Simulation summary

With r2SCAN, we obtain for Bi3Al2Ga2As [Fmm2] (remark: doubtful: it includes the strain energy of another functional's geometry) a GaAlBi2–GaAlAs2 mixing energy (P-4m2 endmembers as reference) of 28.15 meV/atom.